First-principles data

| Compound | Theory | Result |
|---|---|---|
| tetragonal TiAl(001)/cubic GaN(100) | r2SCAN+rVV10 | shortest distance across 1.96 Å; interface dipole -2.59 eV |
| cubic Mo(110)/monoclinic Ca<sub>3</sub>WO<sub>6</sub>(010) | r2SCAN+rVV10 | shortest distance across 2.12 Å; interface dipole 1.46 eV |
| hexagonal NbSe<sub>2</sub>(0001)/cubic BaSnO<sub>3</sub>(100) | r2SCAN+rVV10 | shortest distance across 2.88 Å; interface dipole -0.158 eV |
| cubic AuZn(110)/cubic CdTe(110) | r2SCAN+rVV10 | shortest distance across 2.72 Å; interface dipole 0.299 eV |
| cubic Pt(110)/monoclinic LaTaO<sub>4</sub>(100) | r2SCAN+rVV10 | shortest distance across 2.07 Å; interface dipole 1.95 eV |
| cubic Mo(110)/tetragonal AgAlTe<sub>2</sub>(110) | r2SCAN+rVV10 | shortest distance across 2.58 Å; interface dipole 0.436 eV |
| Pnma GdScO3(110) on P3121 GeO2(10-10) | r2SCAN+rVV10 | shortest distance across 1.73 Å |
| Cmcm BaPd(010) on F-43m TaRuSb(110) | r2SCAN+rVV10 | shortest distance across 2.58 Å; interface dipole -2.08 eV |
| hexagonal Pt<sub>2</sub>B(0001)/rhombohedral Al<sub>2</sub>O<sub>3</sub>(01-12) | r2SCAN+rVV10 | shortest distance across 2.15 Å; interface dipole 0.877 eV |
| P63/mmc Ti2GaN(0001) on I-42d MgSiAs2(100) | r2SCAN+rVV10 | shortest distance across 2.41 Å; interface dipole 0.499 eV |
| orthorhombic ZrGe<sub>2</sub>(010)/orthorhombic InS(010) | r2SCAN+rVV10 | shortest distance across 2.47 Å; interface dipole -2.49 eV |
| Fm-3m Rh(110) on Pa-3 MgSe2(110) | r2SCAN+rVV10 | shortest distance across 2.37 Å; interface dipole -0.321 eV |
| cubic Ag(100)/cubic BaS(100) | r2SCAN+rVV10 | shortest distance across 2.82 Å; interface dipole 1.72 eV |
| W(110) [Pm-3n]/tetragonal HfO<sub>2</sub>(100), lattice match 3 | r2SCAN+rVV10 | shortest distance across 2.05 Å; interface dipole 0.864 eV |
| cubic Si(111)/tetragonal Bi<sub>2</sub>O<sub>2</sub>Se(101) | r2SCAN+rVV10 | shortest distance across 1.66 Å |
| Pm-3n Nb3Te(100) on Pnma Sr2Sn(100) | r2SCAN+rVV10 | shortest distance across 2.90 Å; interface dipole 1.58 eV |
| orthorhombic Ag<sub>3</sub>Sn(100)/cubic ZnRh<sub>2</sub>O<sub>4</sub>(111) | r2SCAN+rVV10 | shortest distance across 2.11 Å; interface dipole 0.442 eV |
| orthorhombic NiSi(011)/orthorhombic CaNb<sub>2</sub>O<sub>4</sub>(011) | r2SCAN+rVV10 | shortest distance across 1.67 Å; interface dipole 1.50 eV |
| cubic Au(111)/rhombohedral NiBr<sub>2</sub>(0001) | r2SCAN+rVV10 | shortest distance across 3.39 Å; interface dipole 0.360 eV |
| tetragonal TiAl(110)/tetragonal TeO<sub>2</sub>(100) | r2SCAN+rVV10 | shortest distance across 1.77 Å; interface dipole 0.136 eV |
| Fm-3m NbN(100) on P63/mmc BN(0001) | r2SCAN+rVV10 | shortest distance across 2.83 Å; interface dipole 0.799 eV |
| tetragonal TiAl(001)/rhombohedral KLuS<sub>2</sub>(10-14), lattice match 3 | r2SCAN+rVV10 | shortest distance across 2.58 Å; interface dipole 1.96 eV |
| rhombohedral LaAlO<sub>3</sub>(01-12)/orthorhombic Bi<sub>2</sub>MoO<sub>6</sub>(100) | r2SCAN+rVV10 | shortest distance across 1.92 Å |
| cubic V(110)/tetragonal AgLaOS(102) | r2SCAN+rVV10 | shortest distance across 1.98 Å; interface dipole 1.59 eV |
| cubic C(100)/tetragonal PbTiO<sub>3</sub>(100) | r2SCAN+rVV10 | shortest distance across 1.43 Å |
| rhombohedral Ni<sub>3</sub>S<sub>2</sub>(10-11)/orthorhombic PdP<sub>2</sub>O<sub>6</sub>(010), lattice match 2 | r2SCAN+rVV10 | shortest distance across 1.95 Å |
| hexagonal Ru(0001)/rhombohedral NaHoS<sub>2</sub>(0001) | r2SCAN+rVV10 | shortest distance across 2.97 Å; interface dipole 1.96 eV |
| cubic TaC(100)/monoclinic As<sub>2</sub>S<sub>3</sub>(010) | r2SCAN+rVV10 | shortest distance across 2.58 Å; interface dipole -0.777 eV |
| cubic Ir(100)/monoclinic Al<sub>2</sub>O<sub>3</sub>(100) | r2SCAN+rVV10 | shortest distance across 2.30 Å; interface dipole 1.36 eV |
| tetragonal TiAl<sub>3</sub>(112)/tetragonal NiSi<sub>3</sub>P<sub>4</sub>(102) | r2SCAN+rVV10 | shortest distance across 2.34 Å; interface dipole -0.766 eV |
| Fm-3m Cu(110) on I-42d CuInSe2(110) | r2SCAN+rVV10 | shortest distance across 2.31 Å; interface dipole -0.193 eV |
| rhombohedral Sb<sub>2</sub>Te<sub>3</sub>(0001)/cubic Si(111) | r2SCAN+rVV10 | shortest distance across 2.62 Å |